Calculated properties

crystal & space group & functional & remark & highest Γ-point phonon frequency [cm⁻¹] \\
\hline
IrTeBr & Pmmn & rVV10 & without LO-TO splitting & 191 \\
trigonal ZnCuS$_2$ & P3m1, trigonal & SevenNet-l3i5 (machine-learned potential) & without LO-TO splitting & 299 \\